Simulation summary

HfRhNiCu in Pmmm, +1.6% biaxial strain in the (001) plane; DFT (r2SCAN); D(E) averaged from about 0.2 eV below to about 0.2 eV above EF 0.253 states/eV per atom; Fermi velocity averaged over the Fermi surface 3.314 10⁵ m/s; mean in-plane stress σ∥ (positive = tensile) 4.466 GPa
PdMgSrSi2 in I-4m2; HISS+SOC; D(E) averaged from about 0.2 eV below to about 0.2 eV above EF 0.243 states/eV per atom